First-principles data

* RbTlFe2Cl8 (space group C2/m): r2SCAN+U+rVV10 Rb 4p PDOS per atom integrated over occupied states 6.0, occupied Rb 4p band center relative to the valence band maximum -8.73 eV, Tl 6s PDOS per atom integrated over occupied states 2.0, occupied Tl 6s band center relative to the valence band maximum -2.56 eV, Tl 6p PDOS per atom integrated over occupied states 0.7, Fe 3d PDOS per atom integrated over occupied states 5.8
* Tl3La2BiTe6 (space group C2/m): r2SCAN+rVV10 Tl 6s PDOS per atom integrated over occupied states 1.9, occupied Tl 6s band center relative to the valence band maximum -4.95 eV, Tl 6p PDOS per atom integrated over occupied states 1.1, La 5d PDOS per atom integrated over occupied states 1.8, La 4f PDOS per atom integrated over occupied states 0.2, occupied La 4f band center relative to the valence band maximum -1.44 eV
* NaCuUTe3 (space group Cmcm): r2SCAN+rVV10 Cu 3d PDOS per atom integrated over occupied states 9.8, occupied Cu 3d band center relative to the valence band maximum -2.28 eV, U 6d PDOS per atom integrated over occupied states 2.5, U 5f PDOS per atom integrated over occupied states 3.0, occupied U 5f band center relative to the valence band maximum -0.53 eV, Te 5s PDOS per atom integrated over occupied states 1.7
* La3Ta2N6 (space group I4/mmm): r²SCAN N 2p PDOS per atom integrated over occupied states 4.0, centroid of the occupied N 2p PDOS (E_F = 0) -4.11 eV
* Rb3Sr2UTe6 (space group C2/m): r2SCAN+rVV10 Rb 4p PDOS per atom integrated over occupied states 6.0, occupied Rb 4p band center relative to the valence band maximum -10.64 eV, U 6d PDOS per atom integrated over occupied states 2.6, U 5f PDOS per atom integrated over occupied states 2.9, occupied U 5f band center relative to the valence band maximum -0.45 eV, Te 5s PDOS per atom integrated over occupied states 1.8
* MgInVO4 (space group P4122): r2SCAN+U O 2p PDOS per atom integrated over occupied states 5.1, occupied O 2p band center relative to the valence band maximum -3.94 eV
* FeRh2Ir (space group Cm): r²SCAN Fe 3d PDOS per atom integrated over occupied states 6.5, centroid of the occupied Fe 3d PDOS (E_F = 0) -3.54 eV, Rh 4d PDOS per atom integrated over occupied states 8.2, centroid of the occupied Rh 4d PDOS (E_F = 0) -3.08 eV, Ir 5d PDOS per atom integrated over occupied states 7.9, centroid of the occupied Ir 5d PDOS (E_F = 0) -3.59 eV
* Ca3Ag4Sn4 (space group Immm): r²SCAN Ag 4d PDOS per atom integrated over occupied states 9.8, centroid of the occupied Ag 4d PDOS (E_F = 0) -5.16 eV, Sn 5s PDOS per atom integrated over occupied states 1.6, centroid of the occupied Sn 5s PDOS (E_F = 0) -7.61 eV, Sn 5p PDOS per atom integrated over occupied states 3.5, centroid of the occupied Sn 5p PDOS (E_F = 0) -2.50 eV